Calculated properties

crystal & symmetry & case & theory & remark & result \\
\hline
alpha-quartz silica & #154 & (S$_\text{O}$ + H$_\text{i}$) complex, net spin 1 μB at charge 0 and 0 μB at charge -1, in a metastable form at charge -1 & HISS + one-dimensional multiphonon theory with HSE06 coupling & one charge is never the lowest (negative U); one vibration describes it poorly; such values missed their lab check badly, and real capture can be far faster & electron capture cross-section σ$_n$ at room temperature via direct multiphonon emission, defect charge q = 0 before capture 1.2e-14 cm² \\
monoclinic HfO$_2$($\bar{1}$11) fluorinated to 18.3 F atoms/nm² & - & surface Hf atom (bonded to 3 O and 4 F, and to N of the adsorbate; 2.1 Å below the adsorbate-free surface's top heavy atom) beside intact adsorbed NH3, coverage 0.76 per nm² & PBEsol ΔSCF on r²SCAN+rVV10 geometries & its lab check passed, but had no case like this; the surface is metastable, as it has a lower form; a bond of the surface opens; less sure for a transition metal in a compound & Hf 4f7/2 binding energy shift relative to the substrate peak 0.98 eV \\